{"compound": "monoclinic BiSb2GaTe6", "space_group": "Cm, monoclinic", "system": "neutral Te monovacancy (site 5 of 6), 30-site supercell", "method": "DFT (LDA)", "remark": "doubtful: the average over energy may be far from the value at the Fermi level itself, and can even change the other way", "electronic DOS in a window of about ±0.4 eV centered on the Fermi energy [states/eV per atom]": 0.331}
{"compound": "TiCoSi", "space_group": "P-62m", "system": "Mg substituting for Ti, 11.1% Mg", "method": "hybrid DFT (HSE06)", "electronic DOS in a window of about ±0.4 eV centered on the Fermi energy [states/eV per atom]": 0.320}
{"compound": "triclinic Zn2InMg", "space_group": "P-1, triclinic", "method": "DFT (PBEsol)", "remark": "doubtful: it relaxed to a cell whose proportions differ from the given one's by over 8%", "electronic DOS in a window of about ±0.4 eV centered on the Fermi energy [states/eV per atom]": 0.330}
{"compound": "hexagonal BaCo2Ga9", "space_group": "P6/mmm, hexagonal", "system": "neutral Ga monovacancy (2-fold site), 24-site supercell", "method": "vdW-DF-cx", "electronic DOS in a window of about ±0.4 eV centered on the Fermi energy [states/eV per atom]": 0.425}
{"compound": "Sr2Pt4Ga3Si", "space_group": "C222", "method": "DFT (r2SCAN)", "electronic DOS in a window of about ±0.4 eV centered on the Fermi energy [states/eV per atom]": 0.415}
{"compound": "monoclinic TaSn3SSe7", "space_group": "Pm, monoclinic", "system": "neutral Se monovacancy (site 3 of 7), 24-site supercell", "method": "HSE03", "electronic DOS in a window of about ±0.4 eV centered on the Fermi energy [states/eV per atom]": 0.261}
{"compound": "Ti2C", "space_group": "Fd-3m", "system": "P substituting for C, 12.5% P", "method": "DFT (LDA)", "electronic DOS in a window of about ±0.4 eV centered on the Fermi energy [states/eV per atom]": 0.637}
{"compound": "orthorhombic Mg5Pt6Ni", "space_group": "Immm, orthorhombic", "method": "BLYP", "electronic DOS in a window of about ±0.4 eV centered on the Fermi energy [states/eV per atom]": 0.500}
{"compound": "CrMo2CN2", "space_group": "P-6m2", "system": "S substituting for N, 1 in 8", "method": "DFT (r2SCAN)", "electronic DOS in a window of about ±0.4 eV centered on the Fermi energy [states/eV per atom]": 0.402, "spin polarisation in the vicinity of the Fermi level [%]": 33.47, "total spin magnetic moment of the cell [μB]": 7.871, "largest single-site spin moment (m_max) [μB]": 2.238}
{"compound": "cubic Ti3NbN4", "space_group": "Pm-3m, cubic", "system": "Bi substitutional on Nb, 1 out of 4", "method": "DFT (PBEsol)", "electronic DOS in a window of about ±0.4 eV centered on the Fermi energy [states/eV per atom]": 0.409}
{"compound": "orthorhombic Ti4GaC2", "space_group": "Cmcm, orthorhombic", "system": "neutral Ga-on-C antisite, 42-site supercell", "method": "hybrid DFT (HSE06)", "electronic DOS in a window of about ±0.4 eV centered on the Fermi energy [states/eV per atom]": 0.366}
{"compound": "La5Pb3S", "space_group": "P63/mcm", "system": "neutral S interstitial, 36-atom cell", "method": "r2SCAN+rVV10+SOC", "electronic DOS in a window of about ±0.4 eV centered on the Fermi energy [states/eV per atom]": 0.605}